Zr2TiNi4Si4 (Imm2); DFT-PBEsol; enthalpy of mixing ΔH<sub>mix</sub> from the Immm end members Ti<sub>3</sub>Ni<sub>4</sub>Si<sub>4</sub> and Zr<sub>3</sub>Ni<sub>4</sub>Si<sub>4</sub>: -4.833 meV per atom